Calculations on SSc₂SeTe in R3m, rhombohedral with PBE+D3(BJ) (remark: doubtful: the result may have an error that comes from the set-up or the analysis) yield a mean distance from the Sc site to its first shell of neighbours of 2.693 Å.